{"formula": "S atom loss from the rearranged gas-phase TeS₂⁺ ion to give TeS⁺", "xc": "ωB97M-V//ωB97X-D3(BJ)", "remark": "not checked against measurements", "dissociation energy at 0 K [eV]": 2.96}
{"formula": "gas-phase dissociation Zr(NMe2)2⁻ → Zr(NMe2)⁻ + NMe2", "xc": "ωB97M-V//ωB97X-D3(BJ)", "remark": "not checked against measurements", "dissociation energy at 0 K [eV]": 3.69}
{"formula": "gas-phase dissociation SbMe2(NHMe)⁻ → SbMe2⁻ + NHMe", "xc": "ωB97M-V//ωB97X-D3(BJ)", "remark": "not checked against measurements; the ion is at best metastable", "dissociation energy at 0 K [eV]": 0.92}
{"formula": "the gas-phase dissociation AlCl2(OH2)⁺ → AlCl(OH2) + Cl⁺", "xc": "ωB97M-V//ωB97X-D3(BJ)", "remark": "not checked against measurements", "dissociation energy at 0 K [eV]": 10.13}
{"formula": "the gas-phase dissociation GeH3(NEtMe)⁺ → GeH2(NEtMe) + H⁺", "xc": "ωB97M-V//ωB97X-D3(BJ)", "remark": "not checked against measurements", "dissociation energy at 0 K [eV]": 9.17}
{"formula": "the gas-phase dissociation InMe2(SiH3)⁺ → InMe(SiH3)⁺ + CH3", "xc": "ωB97M-V//ωB97X-D3(BJ)", "remark": "not checked against measurements", "dissociation energy at 0 K [eV]": 0.60}
{"formula": "the gas-phase dissociation SiMe2Cl⁺ → SiMeCl⁺ + CH3", "xc": "ωB97M-V//ωB97X-D3(BJ)", "remark": "not checked against measurements", "dissociation energy at 0 K [eV]": 4.28}
{"formula": "the gas-phase dissociation c-C4H3F5⁺ → C4H2F5⁺ (SMILES FC1[CH]C(F)(F)C1(F)F) (rearranged) + H", "case": "parent molecule: 1,1,2,2,3-pentafluorocyclobutane", "xc": "ωB97M-V//ωB97X-D3(BJ)", "remark": "not checked against measurements", "dissociation energy at 0 K [eV]": 1.98}